Computed values

W3Mo3Cr2N8 in P3m1, #156, antimony atom occupying a molybdenum lattice site (Sb(Mo)) (site 3 of 3), with 16.7% antimony; r²SCAN; D(E) averaged from about 0.4 eV below to about 0.4 eV above E_F 0.459 states/eV per atom
Cu2CoIrS4 in Pm, #6; r²SCAN (remark: doubtful); harmonic average of the effective mass of holes over crystal directions 1.304 m_e
Co3CuAl4 in P4/mmm, #123, (110) surface, slab thickness = 4.0 Å; r²SCAN; mean distance to the closest neighbouring atom 2.441 angstrom; slab thickness between the outermost nuclei 2.094 angstrom; shortest interatomic distance d_min 2.420 angstrom
Ca2CdI6 in P-31m, #162, neutral iodine-site vacancy (V(I)), calculated in a cell of 27 atoms; r2SCAN+D3(BJ)-ATM; calculated largest energy gap near the Fermi level 1.969 eV; calculated HOMO-LUMO energy gap ΔE_HL 0.000 eV
MgPd8 in I4/mmm, #139, (100) surface, slab thickness = 12.4 Å; GGA-PBEsol; surface energy 2.0 J m⁻²
MnCo4Ga3 in Pmmm, #47, neutral gallium antisite on the manganese site (Ga(Mn)), calculated in a cell of 32 atoms; optPBE-vdW; D(E) averaged from about 0.4 eV below to about 0.4 eV above E_F 0.585 states/eV per atom; spin polarization around the Fermi energy 23.61 %; net μ_spin per cell 14.12 μ_B; largest atomic spin magnetic moment 3.089 μ_B
CoPdP in P4/nmm, (100) surface, 3.6 Å film; r2SCAN+rVV10; surface energy 2.0 J m⁻²
BaNbP2O8 in P-3m1, Si substituting for P, 1 in 6; r²SCAN; D(E) averaged from about 0.4 eV below to about 0.4 eV above E_F 0.340 states/eV per atom
Pt3Ga, thin film exposing the (101) face, thickness ≈ 9 Å, Co substituted for the outermost Pt; EV93; vacuum work function 4.2 eV
MgRh2In in Fm-3m; HSE; D(E) averaged from about 0.4 eV below to about 0.4 eV above E_F 0.265 states/eV per atom
Ru3RhAl8 in Immm; BEEF-vdW; heat of formation -0.7 eV per atom
AuCu in I4_1/amd, #141, (001) surface, slab thickness = 12.0 Å; rev-vdW-DF2 (remark: doubtful); D(E) averaged from about 0.2 eV below to about 0.2 eV above E_F 0.382 states/eV per atom
SrPtGa in P-6m2, #187, neutral gallium-site vacancy (V(Ga)), calculated in a cell of 24 atoms; r²SCAN; D(E) averaged from about 0.4 eV below to about 0.4 eV above E_F 0.563 states/eV per atom
Ba2PoMnO6 in Fm-3m, (110) surface, 11.6 Å film; GGA-PBEsol (remark: not the ground state); largest atomic spin magnetic moment 2.567 μ_B
Cd4HgTe5 in I-4m2, #119; GGA-PBEsol; heat of formation -0.3 eV per atom
AuAgSb in F-43m, (110) surface, 13.6 Å film; GGA-PBEsol; calculated E_g 0.0 eV